DFT results

Formula & System & Functional & Remark & ΔE$_{f}$ w.r.t. 0.5 SrTiO$_{3}$ + 0.5 BaTiO$_{3}$ (both perovskite) [meV per formula unit] \\
\hline
perovskite-type SrTiO$_{3}$/BaTiO$_{3}$ superlattice with (110) interfaces & 1/1 cation-layer stacking, stress-free & r²SCAN+rVV10 & not checked against measurements & 30.9 \\